DFT results

Calculations on Hf₀.₅Zr₀.₅O₂:(Y,H) in the polar Pca2₁ phase, 6.25% cation-site Y and 3.12% anion-site H (unstressed, disorder represented by a single Hf₁₅Zr₁₅Y₂O₆₂H₂ quasirandom cell) with HSE06 hybrid DFT (remark: not checked against measurements) yield a bulk modulus (Voigt–Reuss–Hill average) of 209 GPa and a Hill-averaged shear modulus of 108 GPa.
Calculations on Sn on Ga's site next to interstitial F in wurtzite GaN [P63mc] (charge +1, spin 1/2, about C1 symmetry, nucleus: F with 1 Ga at 1.90 Å, 1 N at 2.16 Å and 1 Sn at 2.23 Å, part of the defect, 2.16 Å from the atom with the most spin) with r2SCAN on HSE06 geometries (remark: in a test radical the isotropic part was over 25% off the all-electron value) yield an a_iso(¹⁹F) of 330 MHz and an anisotropic hf coupling A_aniso of ¹⁹F (A∥ = A_iso + 2A_aniso) of 121 MHz.
With r2SCAN meta-GGA, we obtain for an O atom (bonded to 4 In; 3.09 Å from the defect) at an O vacancy holding one H (charge +1; as H on metal; the missing O was bonded to 3 In and 1 Zn; nearest metals In at 2.1 Å, In at 2.2 Å, In at 2.6 Å, Zn at 3.3 Å and In at 3.4 Å) in amorphous indium zinc oxide with an atomic In:Zn ratio of 5:1 (remark: such values missed their lab check; a learned potential made the glass) a ¹⁷O NMR quadrupolar coupling parameter C_Q of 1.85 MHz and a quadrupolar asymmetry parameter η_Q of 0.42.
Calculations on the metal atom (of those within 4 Å) whose 1s level changes most at an O vacancy (charge +2) in a-InGaZnO (In:Ga:Zn = 1:3:6) with r2SCAN ΔSCF (remark: not checked against measurements; a learned potential made the glass; most sites include a lasting rearrangement of the glass) yield a dispersion (1 s.d.) of gallium 2p core-level shifts among the 7 such sites occupied by gallium of 0.40 eV and a dispersion (1 s.d.) of indium 3d core-level shifts among the 6 such sites occupied by indium of 0.25 eV.
With PBE0-D3(BJ)/SMD//B3LYP-D4, we obtain for the aqueous cleavage of the Al-O bond of AlCl2(H2O)-OAl(OH)2(H2O) (a cluster model of Al2O3) by water (3 further explicit waters, in pure water, hydrolysis) (remark: this method missed its lab check; includes the metal's uptake of water; the metal may hold too few waters; forms with a further bridge, which can be much lower, were left out) a ΔG_RC relative to isolated reactants (T = 25 °C) of -36.2 kJ/mol, a transition-state Gibbs energy with respect to the separated reactants (Al–O scission, 25 °C) of 17.6 kJ/mol and a G_rel of the product complex (25 °C, reference: infinitely separated reactants) of -20.1 kJ/mol.
Calculations on the reaction Si-O + H2 → Si-H + H-O of one molecule with one Si-O bond in BSG (Si₃₀B₈O₇₂, B:Si = 4:15) (for one representative 1.63 Å Si–O bond, attacked Si coordinated by 4 O, leaving O by 2 Si, Si–O–Si angle 126°) with transition-state theory on r2SCAN+rVV10 (remark: not checked against measurements; the glass is a bond-switching model; may be several orders of magnitude too high; no tunnelling or back reaction) yield a log10(k/s⁻¹) at 25 °C, with the molecule already next to the bond of -34.8 and a log10 of the reaction rate per bond in s⁻¹ at 25 °C, in equilibrium with the gas at 1 bar of -38.9.
With PBEsol ΔSCF on r2SCAN+rVV10 geometries, we obtain for an F atom (bonded to Hf of the surface; F-surface Hf 1.97 Å) of reacted NF3 (split into NO (with O from the slab, on O) and 3 × F (on Hf)) on monoclinic HfO₂(001) hydroxylated to 7.6 bridged OH groups/nm² (adsorbate coverage of 0.95 per nm²) (remark: its lab check passed, but had no case like this; other products may be lower) an E_B(F 1s) (adsorbate-free surface E_vac = 0, calibrated to one experimental line) of 688.65 eV.
Calculations on V migration by the vacancy mechanism in Ti5Si3 [P63/mcm] (on Ti's site, paired with a vacancy of Ti) with r2SCAN meta-GGA (remark: this method missed its lab check) yield an activation energy for diffusion with a frozen-in vacancy concentration of 3.15 eV.
Calculations on N₂O* → N₂* + O* on Cp-precovered Mo(110) (2.3 Cp/nm²) (slab cell with a surface area of 1.75 nm²) with harmonic transition-state theory on optB88-vdW//rev-vdW-DF2 (remark: the same calculation in rev-vdW-DF2 missed its lab check on clean surfaces' barriers) yield a log10 of the reverse reaction rate per site in s⁻¹ at unit coverages and 300 °C of -12.8 and a decadic logarithm of the reactive sticking coefficient at 300 °C in the absence of blocking by the layer of 0.0.
With optB86b-vdW, we obtain for a parallel bilayer of CdI2-type ZnBr2 on PtSe2 sliding from AbC AbC to AbC BcA stacking (site order bottom to top, uppercase = anion, coherently strained layers) (remark: not checked against measurements) an in-plane lattice parameter a of 3.719 Å, a change in electrostatic potential difference across the slab (vacuum above minus vacuum below) of -64.6 mV and a switchable 2D polarization (half the absolute change in out-of-plane dipole moment per unit area) of 0.286 pC/m.
Calculations on a chromium-for-gallium substitution in GaP (gallium phosphide) (ground-state configuration in each charge state) with HSE06 hybrid DFT (remark: not checked against measurements) yield a ΔE^f (q = +1, E_F = E_v, hydrostatic, ΔV/V_0 = -1.5%) of 1 meV, a ΔE^f (q = +1, E_F = E_v, hydrostatic, ΔV/V_0 = +1.5%) of -2 meV, a ΔE_f at -2% biaxial strain in the (001) plane, lowest-energy defect orientation, q = +1, E_F = E_VBM of 67 meV, a ΔE_f at +2% biaxial strain in the (001) plane, lowest-energy defect orientation, q = +1, E_F = E_VBM of 121 meV, an E_form(ε = -1%) − E_form(ε = 0), uniaxial σ ∥ [110], q = +1, E_F = E_V, lowest-energy orientation of 59 meV and an E_form(ε = +1%) − E_form(ε = 0), uniaxial σ ∥ [110], q = +1, E_F = E_V, lowest-energy orientation of 31 meV.
With RPBE ΔSCF on r2SCAN+rVV10 geometries, we obtain for a C atom (bonded to 3 F, and to Ru of the surface) of intact adsorbed CF3 on Ru(0001), with a full layer of H in fcc hollows (coverage 0.99 per nm²) (remark: not checked against measurements; at best metastable, as a reacted form is lower) a work-function-corrected C 1s binding energy shift vs. C with 4 bonded H neighbours in CH₄ vapour (Φ of the adsorbate-free surface added) of 3.19 eV.